First-principles data

Task: estimate the PBE0-D3(BJ)/SMD//B3LYP-D4 result for the scission of the Si–O bond in the borosilicate glass model cluster SiF3-OB(OH)2 by aqueous HF2⁻ (3 further explicit waters, etchant at 1 mol/L, associative path) (remark: this method missed its lab check).
Answer: Gibbs free energy change from the separated reactants to the second intermediate, an adduct, at 25 °C -19.2 kJ mol⁻¹